First-principles data

- reconstructed hydroxylated tetragonal SrTiO₃(001), SrO-terminated, with OH bridging two Sr and lattice OH, after replacing 6.6 OH per nm² by Cl, 1.21 nm² cell: r2SCAN+rVV10 (remark: a rebuilt layer, which a real surface needn't reach) initial mean Bader charge of surface Sr later bonded to 3 added Cl 1.63 e, post-modification mean Bader charge of surface Sr bound to 3 added Cl 1.62 e, average backbond length to O before the modification for surface Sr bound to 3 of the added Cl (intact backbonds only) 2.624 angstrom, mean d(Sr–O) of intact back bonds, post-modification, surface Sr with 3 added Cl 2.629 angstrom
- bare m-ZrO₂(001) + 5.6 HF(ads)/nm² in a rearranged geometry, 1.07 nm² cell: r2SCAN+rVV10 (remark: a rebuilt layer, which a real surface needn't reach) initial mean Bader charge of surface O later bonded to 1 added H -1.26 e, post-modification mean Bader charge of surface O bound to 1 added H -1.31 e, average backbond length to Zr before the modification for surface O bound to 1 of the added H (intact backbonds only) 1.970 angstrom, mean d(O–Zr) of intact back bonds, post-modification, surface O with 1 added H 2.181 angstrom
- H/Mo(100) with 15.2 H atoms nm⁻² adsorbed on the originally clean surface, 0.79 nm² cell: r2SCAN+rVV10 (remark: r2SCAN+rVV10's magnetism here may be an artefact) initial mean Bader charge of surface Mo later bonded to 3 added H -0.10 e, post-modification mean Bader charge of surface Mo bound to 3 added H 0.54 e, average backbond length to Mo before the modification for surface Mo bound to 3 of the added H (intact backbonds only) 2.713 angstrom, mean interatomic distance along intact Mo–Mo back bonds in the modified surface, for surface Mo binding 3 added H 2.851 angstrom